| Crystal | Symmetry | Theory | Result |
|---|---|---|---|
| La$_{4}$RuIrAg$_{2}$ | Pm | PBEsol | DOS within ~0.4 eV of E$_{F}$ 0.677 states/eV per atom; Hill-averaged shear modulus G$_{H}$ 16.49 GPa; aggregate Young's modulus Y (VRH) 45.12 GPa; max. Γ phonon freq. (computed cell) 147.9 cm⁻¹; ΔE$_{mix}$ vs. P21/m La$_{2}$IrAg and P21/m La$_{2}$RuAg -0.694 meV/atom; Poisson's ratio from the Hill-averaged bulk and shear moduli 0.368 |
| HfTi$_{5}$C$_{3}$N$_{3}$ | P4mm | r2SCAN | DOS within ~0.4 eV of E$_{F}$ 0.314 states/eV per atom |
| TaMoS$_{4}$ | P1 | HSE06+D3(BJ) | DOS within ~0.4 eV of E$_{F}$ 0.312 states/eV per atom |
| ZrAg$_{5}$ | P4/mmm | r²SCAN+rVV10 | DOS within ~0.4 eV of E$_{F}$ 0.484 states/eV per atom |